First-principles data

According to PBEsol, the Ga_{Co} defect (site 1 of 2) in SnAuCo2 in Pmmm (under +1% of biaxial strain in the (100) plane ({110} on the underlying tetragonal axes), 1 in 16) has a density of states within about 0.4 eV of the Fermi energy of 1.007 states/eV per atom, a spin polarisation of the electronic states near the Fermi level of -29.33 %, a net μ_spin per cell of 5.983 μ_B and a highest spin moment of any atom of 0.762 μ_B.

At the r2SCAN level, Mg3YZn3 in P63/m shows a density of states within about 0.4 eV of the Fermi energy of 0.362 states/eV per atom.

At the r2SCAN-L level, WV2B6 in P6/mmm shows a density of states within about 0.4 eV of the Fermi energy of 0.456 states/eV per atom.

At the SCAN+rVV10 level, InAg3Sc3Se8 in R-3m shows a density of states within about 0.4 eV of the Fermi energy of 0.426 states/eV per atom.

According to LDA, AuV2S4 in Imm2 has a density of states within about 0.4 eV of the Fermi energy of 0.599 states/eV per atom.

According to PBEsol, the Sr_{La} defect (next to 1 Bi, 2 Ge and 3 Te) in La4GeBiTe2 in P2/m (1 in 16) has a density of states within about 0.4 eV of the Fermi energy of 0.321 states/eV per atom.

At the r2SCAN+rVV10 level, the Fe_{Pt} defect (next to 11 Cu and 1 Pt) in Cu8Pt3 in C2/m (1 in 9) shows a density of states within about 0.4 eV of the Fermi energy of 0.369 states/eV per atom, a spin polarisation of the electronic states near the Fermi level of -15.51 %, a net μ_spin per cell of 3.348 μ_B and a highest spin moment of any atom of 3.187 μ_B.

According to r2SCAN+SOC, a neutral Cu vacancy (site 3 of 3) in Sr2Cu4GeAs3 in P-4m2 (30-atom cell) has a density of states within about 0.4 eV of the Fermi energy of 0.331 states/eV per atom.